{"compound": "YAG (Y3Al5O12)", "space_group": "Ia-3d, No. 230", "system": "Na-for-Al substitution, substitutional site 16a, coordination number 6 with O ligands, mean bond length at the site 1.92 Å", "method": "r2SCAN with HSE06 band edges + a polaron self-interaction correction", "remark": "a lower state may be missing; a charge may not be stable", "zero phonon line (electron capture at charge -1) [eV]": 4.42, "relaxation energy (electron capture at charge -1) [eV]": 1.24, "mean phonon energy (electron capture at charge -1) [meV]": 65, "lower bound on the Huang Rhys factor (electron capture at charge -1)": 19.2, "classical barrier to nonradiative capture (electron capture at charge -1) [eV]": 2.04, "emission width at 300 K (electron capture at charge -1) [eV]": 0.72}
{"compound": "gas-phase dissociation MoMeF5 → MoF5 + CH3", "method": "r2SCAN-D4//ωB97X-D3(BJ)", "remark": "not checked against measurements", "bond dissociation energy at 0 K [eV]": 1.22}